DFT results

Experimentally, CdTe (F-43m) has a = 6.481 Å (zincblende, 300 K) and a density of 5.87 g/cm³ (cubic, 300 K). At the LDA level, zinc-blende CdTe (F-43m) shows a cell length a of 6.423 Å, a mass per unit volume of 6.018 g/cc, an average nearest-neighbour interatomic distance of 2.781 Å and an average distance d_avg from Cd to the 4 nearest atoms of 2.781 Å.

At the HSE06@PBE level, the (11-20) surface plane of CaZrO3 (calcium zirconate) (No. 156) (5.3 Å film) shows a calculated band gap of 4.9 eV.

According to PBEsol, the (100) surface of ZrGeO4 (C2/m) (5.6 Å film) has an ionization energy of 6.5 eV.

At the PBE level, the neutral V_{Cd} defect (site 4 of 4) in Cd4Hg2SSe5 (No. 156) (36-atom cell, from the pure elements) shows a formation energy E_f of 3.1 eV.

At the r2SCAN+D3(BJ)-ATM level, a neutral Hf vacancy in Hf2ZrSe6 (R-3) (36-atom cell, from the pure elements) (remark: doubtful: it includes the strain energy of another functional's geometry) shows a formation energy E_f of 7.9 eV.

According to PBE, the (10-10) surface plane of tin lead sulfide Sn2PbS3 (No. 164) (14.5 Å film) has a surface energy per unit area of 0.2 J/m2.

According to rSCAN, a (001)-oriented orthorhombic calcium chloride surface (No. 58) (6.2 Å film) (remark: doubtful: it includes the strain energy of another functional's geometry) has a surface energy per unit area of 0.5 J/m2.

According to SevenNet-0 (machine-learned potential), the sodium zinc tin oxide Na2ZnSnO4 (No. 12) has a lowest zone-center optical phonon frequency (negative if imaginary) of 128.8 cm^-1.